Calculated properties

formula	space group	system	theory	remark	result
freestanding (001)-oriented nonpolar Pbcn HfO2 thin film with a thickness of 5 cation layers	-	pristine surface, indexed using lattice parameters 4.9, 5.7 and 5.2 Å	r2SCAN+rVV10	not checked against measurements	average surface M–O_2c bond length 1.96 Å; mean QTAIM charge of surface O with 2 nearest-neighbour cations -1.26 e; average surface M–O_3c bond length 2.14 Å; mean QTAIM charge of surface O with 3 nearest-neighbour cations -1.36 e
a 5-layer stack of WSe2 in AbA BcB CbC BcB CaC stacking	-	sites lettered from the bottom, anions in capitals	r2SCAN+rVV10	not checked against measurements	CBM at 0.53 of Γ→K vs. vacuum (top surface) -3.889 eV; projected weight of the lowest-energy conduction band state on layer 1 from the bottom 10 %; projected weight of the lowest-energy conduction band state on layer 2 from the bottom 26 %; projected weight of the lowest-energy conduction band state on layer 3 from the bottom 36 %; projected weight of the lowest-energy conduction band state on layer 4 from the bottom 23 %; projected weight of the lowest-energy conduction band state on layer 5 from the bottom 5 %
S vacancy near the interface of an amorphous SiO2 layer on a MoS2 monolayer	-	1.5 Å into the 2D MoS2 monolayer from interface 2, 3 Mo nearest neighbours	HSE06+D3(BJ)	one site in one model; this method missed its lab check	a_iso (95Mo, atom with the most spin, q = -2) 34.8 MHz
gaseous WF4Cl	-	name: chlorotetrafluorotungsten	CCSD(T)//ωB97X-D3(BJ)	not checked against measurements	ionisation energy (vertical) 9.26 eV; adiabatic ionization potential 8.90 eV; VEA 1.79 eV; electron affinity E(optimized neutral) − E(optimized anion) 2.66 eV; E(neutral) − E(anion) at the anion's equilibrium geometry 3.23 eV
the gas-phase reaction WCl4(OiPr)2 → WCl3(OiPr)2 + Cl	-	-	PBE0-D3(BJ)	-	reactant W-Cl distance to the leaving group 2.360 Å; summed Wiberg-Mayer bond order to the departing ligand 0.75; relaxed stretching force constant of the bond being broken 165 N/m; q_Bader(leaving ligand) in the reactant -0.54 e; bond snapping energy (electronic, unrelaxed fragments) 330 kJ mol⁻¹
α-cristobalite SiO2(101) with 4.9 single silanols per nm²	-	band of the O-H stretch of OH bonded to Hf (the 3rd highest in wavenumber of 3 such; one mode per cell) at the reacting site before the step Hf-O-H* + HfCl4 → Hf-O-HfCl3* + HCl (earlier: HfCl4 binds at O-H and loses Cl as HCl, then H2O replaces the grafted group's Cl with OH, releasing HCl (three times)), 1.6 nm² cell	rev-vdW-DF2	-	⟨d⟩ of the stretching bonds 0.973 Å
unmodified tungsten (110)	-	ordered monolayer of the amine C8H19N (R-NH2 → RNH2*, R = octyl), surface density 4.72 molecules per nm², 1 in each cell	rev-vdW-DF2	this kind of calculation missed its lab check; such changes were mostly too negative	work function shift ΔΦ on coating -2.90 eV
aqueous cleavage of the Hf-O bond of Hf(OH)3-OTi(OH)3 (a cluster model of doped or mixed HfO2) by HF	-	3 additional explicit H₂O, etchant at 1 mol L⁻¹, path starting with binding of the new group at the metal center	PBE0-D3(BJ)/SMD//B3LYP-D4	this method missed its lab check; includes the metal's uptake of water; the metal may hold too few waters; forms with a further bridge, which can be much lower, were left out	ΔG of the reactant complex vs. separated reactants (25 °C) -47.0 kJ mol⁻¹; G_rel of the 1st TS (forming Hf–F bond, 25 °C, zero at separated reactants) -9.3 kJ mol⁻¹; ΔG of the first intermediate (bond unbroken, new non-aqua ligand on the metal) vs. separated reactants at 25 °C -82.6 kJ mol⁻¹; Gibbs free energy of the second transition state (H transfer) relative to the separated reactants at 25 °C -39.1 kJ mol⁻¹; Gibbs free energy of the second intermediate (bond intact, new non-water ligand on the metal) relative to the separated reactants at 25 °C -59.2 kJ mol⁻¹; Gibbs free energy of TS3 (Hf-O bond cleavage) relative to the separated reactants at 25 °C -19.0 kJ mol⁻¹
dissociation of adsorbed HCO into adsorbed CH and O on Ru(0001)	-	-	rev-vdW-DF2	-	transition-state C–O bond length for the bond being broken 1.78 Å; TS imaginary mode frequency with a frozen slab (absolute value) 584 cm⁻¹; net QTAIM charge on the adsorbate in the transition state -0.95 e; zero-point energy correction to the forward activation energy -0.06 eV
isolated system of one neutral boron atom and one neutral cadmium atom	-	CM-frame energies, classical scattering off the repulsive wall of the lowest electronic state found	scalar-relativistic CCSD(T)	not checked against measurements	transport cross section at 100 eV 2.48 Å²; transport cross section at 300 eV 1.42 Å²; transport cross section at 1000 eV 0.658 Å²; transport cross section at 3000 eV 0.281 Å²
clean (2 × 1) Si(001) surface	-	band of the Si-H stretch of SiH bonded to three Si (one mode per cell) at the reacting site after the step SiH4(g) → SiH3* + H* (at neighbouring atoms of two dimers in one row (bare Si and bare Ge)), lateral cell size 2.4 nm²	r2SCAN+rVV10	not checked against measurements; this method's intensities are noisy on Si and Ge, and weak ones by twofold or more; the product may have lower forms	infrared band strength per cell for out-of-plane polarisation 8.8 km/mol
β-Ga2O3	C2/m	Ge on Ga's site next to a vacancy of Ga, charge -1, spin 1/2, on the Ga site with 4 O at a mean 1.84 Å and the Ga site with 4 O at a mean 1.84 Å, about Cs symmetry, nucleus: Ga with 4 O at 1.83 to 1.87 Å, 4.14 Å from the atom with the most spin, mean of 2 alike	PBEsol on HSE06 geometries	this charge is never the stable one; the isotropic part lacks core polarization	gallium-69 contact hyperfine constant -13.4 MHz; anisotropic part (A∥ − a_iso)/2 of the ⁶⁹Ga hyperfine interaction 1.00 MHz
one Mn atom on a freestanding ML h-BN membrane with a single B-site vacancy (V_B)	-	-	RPBE on r2SCAN+rVV10 geometries	not checked against measurements; leaving the opening costs more	through-plane migration barrier across the sheet from the landing site 0.74 eV
gas-phase ion-pair formation e⁻ + AlH(NMe2)2 → Al(NMe2)2⁺ + H⁻ + e⁻	-	-	r2SCAN-D4//ωB97X-D3(BJ)	not checked against measurements	E_th (thermochemical, 0 K) 9.26 eV
C	Fd-3m	under (001)[110] shear, all other stress components relaxed	r²SCAN	past the first instability in r2SCAN	true shear stress at a shear strain of 21% 93.7 GPa; true shear stress at a shear strain of 21.5% 93.4 GPa; true shear stress at a shear strain of 21.9% 91.9 GPa; true shear stress at a shear strain of 22.3% 91.7 GPa
gaseous Zr(NH2)	-	name: amidozirconium	ωB97M-V//ωB97X-D3(BJ)	a ground state's spin is unsure	change in cation energy upon geometry optimization from the neutral structure -0.02 eV